First-principles data

At the HISS level, Cd3Mn3Se4Te2 (space group P3m1) (remark: not the ground state) shows a largest spin moment on one atom of 4.636 μB.
According to r2SCAN, Cs2VMnF6 (space group Fm-3m) (on the lattice of Rb2VMnF6) has a largest spin moment on one atom of 4.409 μB.
According to r²SCANh, NaRuF6 (space group R-3) (+0.5% biaxial strain in the (0001) plane) has a largest spin moment on one atom of 2.250 μB.
According to BEEF-vdW, Cd4MnSe2Te3 (space group Imm2) (remark: not the ground state) has a largest spin moment on one atom of 4.305 μB.
According to AM05+SOC, MgVO2 (space group C2/m) has a largest spin moment on one atom of 2.227 μB and a largest orbital moment on one atom, in size of 0.032 μB.
According to WC, LiFeF4 (space group Cmmm) (+1.6% uniaxial strain along [100]) has a largest spin moment on one atom of 4.053 μB.
At the r²SCAN+rVV10 level, CdNiC2O6 (space group R-3) (+2% biaxial strain in the (0001) plane, other dimensions held) shows a largest spin moment on one atom of 1.723 μB, an energy relative to the unstrained cell of 8.716 meV/atom and a mean in-plane stress, positive in tension of 6.654 GPa.
According to mTASK, CuMn2As2O8 (space group P-1) (on the lattice of CuZn2As2O8) has a largest spin moment on one atom of 4.662 μB.
At the r2SCAN level, Sc2NbVSi2 (space group P-4m2) (remark: doubtful) shows a largest spin moment on one atom of 0.350 μB.
At the r2SCAN level, In2MnZnF6 (space group Fm-3m) (-1% biaxial strain in the (110) plane) shows a largest spin moment on one atom of 4.413 μB, an energy relative to the unstrained cell of 0.892 meV/atom and a mean in-plane stress, positive in tension of -1.009 GPa.
At the r2SCAN level, GdAsO4 (space group I41/amd) shows a largest spin moment on one atom of 6.937 μB.
At the PBEsol level, Ca2FeO3 (space group Immm) (remark: doubtful) shows a largest spin moment on one atom of 2.262 μB.
At the PBEsol+U level, CoSnCl5F (space group P1) shows a largest spin moment on one atom of 2.707 μB.
According to LDA, CoSn2I6 (space group C2/m) has a largest spin moment on one atom of 2.253 μB.
According to DD-r²SCANH, Li2ReCl6 (space group R-3) has a largest spin moment on one atom of 2.191 μB.
According to r²SCAN-L, Fr2RhF5 (space group P4/mmm) (-2% biaxial strain in the (001) plane) has a largest spin moment on one atom of 0.000 μB.
According to LC-ωPBE, FeF4 (space group Cmmm) (+0.75% uniaxial strain along [100]) (remark: not the ground state) has a largest spin moment on one atom of 3.246 μB.
According to PBEsol, VFeSb (space group P63/mmc) (+3% uniaxial strain along [1-100]) (remark: doubtful) has a largest spin moment on one atom of 0.000 μB.
According to HSE06, CrNiO3 (space group R-3) has a largest spin moment on one atom of 1.709 μB.
According to HSE06, FeInF6 (space group R-3) (remark: not the ground state) has a largest spin moment on one atom of 4.292 μB.
At the HSE06 level, MoVTe4 (space group P-6m2) shows a largest spin moment on one atom of 1.483 μB.
According to HISS, MgCr2O5 (space group Cmcm) (on the lattice of MgV2O5) has a largest spin moment on one atom of 1.869 μB.
At the LDA+U level, TlFeB2O6 (space group R-3) (on the lattice of InFeB2O6) shows a largest spin moment on one atom of 4.301 μB.
According to PBEsol, CsFeF6 (space group R-3m) (remark: doubtful: two programs disagree under PBEsol) has a largest spin moment on one atom of 2.240 μB.
At the LC-ωPBE level, NaLi2MoF6 (space group R-3) (+1.5% uniaxial strain along [0001]) shows a largest spin moment on one atom of 2.036 μB, an energy relative to the unstrained cell of 0.716 meV/atom and a uniaxial stress, positive in tension of 1.265 GPa.
According to TASK, Na3MnH6 (space group R-3) (-3.6% biaxial strain in the (11-20) plane, other dimensions held) has a largest spin moment on one atom of 3.600 μB.
According to r2SCAN, CaOsRuO6 (space group P312) (on the lattice of SrOsRuO6) (remark: doubtful) has a largest spin moment on one atom of 1.514 μB.
At the HSE03 level, Ca2FeO2F2 (space group I4/mmm) shows a largest spin moment on one atom of 3.529 μB.
At the r²SCAN+rVV10 level, Ni4SnSiO8 (space group F-43m) (at 8 GPa) shows a largest spin moment on one atom of 1.661 μB.
According to r2SCAN, ErPdSb (space group F-43m) has a largest spin moment on one atom of 2.914 μB.
At the BEEF-vdW level, vanadium ditelluride (VTe2) (space group R3m) shows a largest spin moment on one atom of 1.073 μB.
At the HSE06+D3(BJ) level, orthorhombic copper germanate (-1.5% uniaxial strain along [010], other dimensions held) (remark: not the ground state) shows a largest spin moment on one atom of 0.775 μB, an energy relative to the unstrained cell of 2.991 meV/atom and a uniaxial stress, positive in tension of -5.492 GPa.